First-principles data

formula; space group; case; method; remark; result
gaseous Fe(iPr-amd)2; -; name: bis(N,N'-diisopropylacetamidinato)iron; ωB97M-V//ωB97X-D3(BJ); -; multiplicity of the most stable spin state 5
HfO2; No. 29; defect pair of a substitutional C impurity at the O site and a substitutional La impurity at the Hf site (C_O–La_Hf), lowest-energy configuration for each charge state; HSE06; not checked against measurements; "lowest eigenvalue of the elastic dipole tensor in charge state +1, with the Fermi level at the VBM (positive for lattice expansion) 11.9 eV; elastic dipole tensor, middle principal component, q = +1, EF at VBM, positive if the defect expands the lattice 19.1 eV; maximum eigenvalue of the elastic dipole tensor Pij for q = +1 and EF = E_VBM (positive = expansive) 38.2 eV"
product complex of the gas-phase protolysis Sc(Me-amd)Cp2 + HCl → Sc(Me-amd)CpCl + CpH; -; "singlet; Me-amd: N,N'-dimethylacetamidinate"; r²SCAN-D4//ωB97X-D3(BJ); not checked against measurements; relative enthalpy at 298 K (vs. separated reactants) -56.5 kJ mol⁻¹
ordered GeSe0.25S0.75; No. 2; C interstitial (C_i), chemically ordered alloy, growth conditions giving the lowest formation energy, Δμ(C) = 0 eV with respect to elemental C; r²SCAN+rVV10 with HSE06 band edges; "a lower state may be missing; not checked against measurements"; "defect formation energy of the +4 charge state for EF at the valence band edge 3.60 eV; defect formation energy of the +3 charge state for EF at the valence band edge 3.08 eV; defect formation energy of the +2 charge state for EF at the valence band edge 2.73 eV; defect formation energy of the +1 charge state for EF at the valence band edge 2.97 eV; defect formation energy of the 0 charge state for EF at the valence band edge 3.41 eV; defect formation energy of the -1 charge state for EF at the valence band edge 3.88 eV"
substitutional NO at the Se site in a freestanding InSe monolayer; -; -; dielectric-dependent range-separated hybrid r²SCAN; such values missed their lab check; "(1+/0) thermodynamic transition level above the valence band edge 1.02 eV; (1+/0) thermodynamic transition level below the conduction band edge 2.16 eV; vacuum-aligned ε(+1/0) -5.92 eV; (0/1-) thermodynamic transition level above the valence band edge 1.61 eV; (0/1-) thermodynamic transition level below the conduction band edge 1.57 eV; vacuum-aligned ε(0/-1) -5.34 eV"
SiO2 on relaxed Si0.75Ge0.25(001); -; "O atom (bonded to 2 Si at 1.61 to 1.69 Å with an angle of 116°; 3.0 Å from the defect's centre; 0.4 Å into the amorphous SiO2 from the interface) at a Ge dangling bond (backed by two Si and one Ge) (charge -1; 1.0 Å into the Si0.75Ge0.25 from the interface) in a stack"; HSE06; "one small model of the interface; the alloy is an ordered stand-in"; ground-state O partial charge from intrinsic atomic orbitals -0.90 e
monoclinic Ga2O3; -; defect pair of a substitutional Be impurity at the Ga site and a substitutional Li impurity at the Ga site (Be_Ga–Li_Ga), lowest-energy configuration for each charge state; DD-r²SCAN; not checked against measurements; "relaxation volume at charge -2, Fermi level at the top of the valence band -2.5 Å^3; relaxation volume in charge state -2 with the Fermi level at the conduction band minimum -16.9 Å^3"
[Ru(C3H2O4)(OH)(H2O)4]⁻ dissolved in water; -; "octahedral, singlet, ligand bound by 1 carboxyl O; ligand, in any protonation state: malonate"; ωB97M-V/SMD//B3LYP-D4 with no outer waters; -; "IAO partial charge of Ru 0.87 e; malonate ligand IAO charge -1.57 e; IAO group charge averaged over the water ligands 0.09 e; partial charge on the hydroxide ligand from intrinsic atomic orbital analysis -0.67 e; IAO charge on the most positive H 0.429 e"
clean Al(100) + 9.4 F/nm²; -; recoil ejection of F from the surface, F recoil perpendicular to and away from the surface, outermost site, 1 F–Al surface bond, cell area 1.27 nm², 0 K; r2SCAN; -; "pre-kick F-Al surface-attachment bond length 1.64 Å; pre-kick Bader charge of the kicked F -0.83 e; pre-recoil average Bader net charge of the aluminum atoms bonded to it 2.54 e"
SiH4* → SiH3* + H* step on IrSi(011) with Si termination, axes b < a < c, and 5.7 F per nm² preadsorbed; -; surface cell area 1.57 nm²; harmonic transition-state theory on r²SCAN+rVV10//rev-vdW-DF2; "the same calculation in rev-vdW-DF2 missed its lab check on clean surfaces' barriers; the surface itself rearranges; an adsorbed state may be short-lived; the layer rearranges into a lower form than its reference; the layer has a lower arrangement that the search missed; the saddle has no imaginary mode on a rigid slab; may be too fast, as any rise to the separated fragments isn't counted"; log10 of the reverse reaction rate per site in s⁻¹ at unit coverages and 300 °C 2.6
rutile SnO2; P42/mnm; Al on Sn's site next to Nb on Sn's site, charge +1, spin 1/2, about Cs symmetry, nucleus: Sn with 6 O at 2.07 to 2.08 Å, 4.61 Å from the atom with the most spin; DD-PBE0 on HSE06 geometries; the isotropic part lacks core polarization; "Fermi contact term of the ¹¹⁹Sn hyperfine interaction 16.0 MHz; ¹¹⁹Sn dipolar hyperfine coupling T (A∥ = a_iso + 2T) 0.39 MHz"
PbZrO3; Pbam; Cr on Zr's site; DD-RSH-CAM; this charge state isn't settled; "minimum Cr–O interatomic distance in charge state -1 2.00 Å; off-centre displacement of the Cr atom at charge -1 0.08 Å; minimum Cr–O interatomic distance in charge state -2 2.06 Å; off-centre displacement of the Cr atom at charge -2 0.05 Å; minimum Cr–O interatomic distance in charge state -3 1.97 Å; off-centre displacement of the Cr atom at charge -3 0.81 Å"